DFT results

crystal; system; method; remark; ΔH_rxn(298 K) [eV]
the reaction Rh(hfac)(CO)2(g) + AlH3(N(CH3)3)(g) → Rh(s) + AlH2(hfac)(g) + N(CH3)3(g) + 2 CO(g) + 1/2 H2(g); hfac: hexafluoroacetylacetonate; ωB97M-V with measured sublimation enthalpies; this method missed its lab check; -0.93